First-principles data

We ran r2SCAN meta-GGA on a Zn atom (neighbours O at 1.88 and 1.89 Å; nearest metal Zn at 2.48 Å; 2.3 Å from the defect) with the most spin in its sphere at an O vacancy (charge +1; the missing O was bonded to 1 In and 3 Zn; nearest metals Zn at 1.7 Å, Zn at 2.3 Å, Zn at 2.4 Å, In at 2.6 Å and Zn at 3.3 Å) in amorphous In-Zn mixed oxide with a molar In-to-Zn ratio of 1:5 (remark: not checked against measurements; a learned potential made the glass; the isotropic part lacks core polarization; this form is never the stable one in HSE06) and found that its isotropic ⁶⁷Zn hyperfine coupling constant is 321 MHz, its ⁶⁷Zn hyperfine tensor eigenvalue closest to zero is 310 MHz, its ⁶⁷Zn hyperfine coupling Ayy (intermediate-magnitude principal value) is 315 MHz and its largest-magnitude principal value of the ⁶⁷Zn hyperfine tensor is 340 MHz. When antipolar orthorhombic ZrO2 (space group Pbca) with substitutional silicon at 6.25% of cation sites and charge-uncompensated vacancies at 1.56% of O sites (zero pressure, one Zr30Si2O63 SQS) is calculated with DFT-LDA (remark: not checked against measurements), the energy difference from the polar Pca2_1 phase, E − E(Pca2_1) is 11.2 meV per formula unit. We ran r²SCAN+rVV10//rev-vdW-DF2 on Al(CH3CH(CH2)CH3)3 adsorbed on Al-terminated θ-CuAl2(001) precovered with 1.1 acac per nm² (1.83 nm² cell, acac: acetylacetonate) (remark: the same calculation in rev-vdW-DF2 missed its lab check on clean surfaces; the surface itself rearranges) and found that its chemisorption or physisorption energy (negative if bound) is -1.65 eV. When CH3C(N)N adsorbed on Cu(111) is calculated with rev-vdW-DF2, the d_min(C–Cu), adsorbate C to surface Cu is 2.12 Å, the d_min(N–Cu), adsorbate N to surface Cu is 1.94 Å, the C-H bond length of the adsorbed species is 1.10 Å, the C–C bond length in the adsorbate is 1.51 Å and the C-N bond length of the adsorbed species is 1.36 Å. When C2H6 adsorbed on Si-terminated ZrSi2(021) (axes c < a < b) is calculated with detailed balance with unit sticking on optB88-vdW//rev-vdW-DF2 (remark: the same calculation in rev-vdW-DF2 missed its lab check on binding energies), the log10(k_des/s⁻¹) at 200 °C is 11.4, the log10(k_des/s⁻¹) at 300 °C is 11.7 and the log10(k_des/s⁻¹) at 400 °C is 11.9. When OH adsorbed on N/Ti-terminated TiN(100) (1.07 nm² surface supercell) is calculated with r²SCAN+rVV10//rev-vdW-DF2 (remark: not checked against measurements), the average formation energy per adsorbate at a coverage of 0.9 nm⁻², relative to gas-phase H2O and H2 is -1.13 eV, the average formation energy per adsorbate at a coverage of 3.7 nm⁻², relative to gas-phase H2O and H2 is -1.27 eV, the average formation energy per adsorbate at a coverage of 5.6 nm⁻², relative to gas-phase H2O and H2 is -1.25 eV, the average formation energy per adsorbate at a coverage of 7.5 nm⁻², relative to gas-phase H2O and H2 is -1.23 eV, the average formation energy per adsorbate at a coverage of 9.3 nm⁻², relative to gas-phase H2O and H2 is -1.22 eV and the average formation energy per adsorbate at a coverage of 11.2 nm⁻², relative to gas-phase H2O and H2 is -1.19 eV. We ran rev-vdW-DF2 on H* on O-precovered, Al/Ni-terminated NiAl(110) (10.7 O/nm²) (0.94 nm² surface supercell) (remark: this method missed its lab check on clean surfaces; the surface itself rearranges) and found that its H2(g)-referenced formation energy is -0.41 eV and its adsorption energy relative to that on the clean surface (positive = destabilized) is -0.11 eV. When InP in F-43m (under a constant hydrostatic pressure of 8 GPa, in shear on (111) along [11-2], other stresses relaxed, stress and strain counted from the hydrostatic state) is calculated with r2SCAN meta-GGA (remark: not checked against measurements), the theoretical strength in shear τth (first local maximum of the Cauchy stress) is 3.14 GPa and the engineering shear strain γm corresponding to the stress maximum is 28 %. We ran r2SCAN meta-GGA on an In atom (bonded to 5 O; 2.48 Å from the defect) at an O vacancy holding one H (charge +1; as H on metal; the missing O was bonded to 1 In and 2 Ga; nearest metals Ga at 1.8 Å, Ga at 2.0 Å, In at 2.5 Å, In at 3.2 Å and Zn at 3.2 Å) in a-InGaZnO4 model prepared by cooling at 270 K/ps (remark: not checked against measurements; a learned potential made the glass; includes a lasting rearrangement of the glass; without the cell's charged background, about 0.2 eV higher per unit of positive charge; with the core hole its sign may differ) and found that its In 1s binding energy shift in the initial-state approximation, relative to the In mean in the pristine film is 0.51 eV and its change in the atom's initial-state In 1s binding energy on introducing the defect is 0.22 eV. We ran r2SCAN meta-GGA on an O atom (bonded to 1 In and 2 Ga; 2.69 Å from the defect) at an O vacancy holding two H (charge +2; as one H on metal and a hydroxyl; the missing O was bonded to 3 In; nearest metals In at 1.9 Å, In at 2.1 Å, In at 2.3 Å, In at 3.1 Å and Ga at 3.3 Å) in a-InGaZnO (In:Ga:Zn = 2:1:1) (remark: not checked against measurements; a learned potential made the glass; without the cell's charged background, about 0.2 eV higher per unit of positive charge; with the core hole its sign may differ) and found that its O 1s binding energy shift in the initial-state approximation, relative to the O mean in the pristine film is 0.21 eV and its change in the atom's initial-state O 1s binding energy on introducing the defect is 0.21 eV. When the etch step (*O)3SiCl + HF(g) + H2O(g) → (*O)2SiClF + *OH + H2O(g) (HF breaking the Si-O back bond, with H2O as the proton's relay) on hydroxylated α-cristobalite SiO2(101) (4.9 OH/nm², single silanols) (1.63 nm² supercell) is calculated with r²SCAN+rVV10 (remark: not checked against measurements), the coadsorption energy E_coads of both reactant molecules (negative = bound) is -1.41 eV, the relative energy of the separated products (separated reactants = 0) is 0.18 eV, the energy of reaction for the most favourable site examined, with reactants and products at infinite separation is -0.45 eV and the reaction energy from separated reactants to adsorbed products is -0.35 eV. When an N atom (bonded to 3 C, and to Si of the surface) of intact adsorbed NMe3 on bare CoSi2(111), ending in a Si-Co-Si trilayer (coverage 0.91 per nm²) is calculated with r²SCAN on r²SCAN+rVV10 geometries, the Bader charge on N in the ground state is -1.28 e, the final-state Bader charge of N, including the core-hole charge is -1.21 e and the core-hole-induced increase in the adsorbate's Bader electron count (overestimates CT) is 0.32. We ran DFT (PBEsol) on an α-PbO2-type TiO2 supercell of 8 formula units with 1 Ti replaced by Be and another 2 by Ta (stress-free, lowest-energy arrangement identified) (remark: the same calculation in r2SCAN+rVV10 missed its lab check; the rutile cell is partly reconstructed; the α-PbO2-type cell is partly reconstructed; these methods wrongly put other TiO2 phases below rutile; the α-PbO2-type cell's phonons weren't tested) and found that its total energy with respect to the rutile phase is 7.6 meV per formula unit. When HexSH adsorbed on diamond(100)-(2×1), with one H on each dimer atom (non-dissociative adsorption, θ = 0.99 nm⁻²) is calculated with RPBE-D3//r²SCAN+rVV10 (remark: not checked against measurements), the E_slab+ads − E_slab − E_ads,free is -0.57 eV. When the gas-phase dissociative ionization e⁻ + Si(nPr)F3 → Si(nPr)F2⁺ + F + 2 e⁻ is calculated with PBE0-D3(BJ)//ωB97X-D3(BJ) (remark: not checked against measurements), the thermochemical threshold Eth(0 K) is 13.95 eV. We ran rev-vdW-DF2 on adsorbed CH3O on Ru(10-15) and found that its net atoms-in-molecules (AIM) charge of the adsorbate is -0.47 e, its work function change upon adsorption at one adsorbate per 1.35 nm² is -0.18 eV and its highest adsorbate normal-mode frequency (harmonic approximation) is 3000 cm^-1.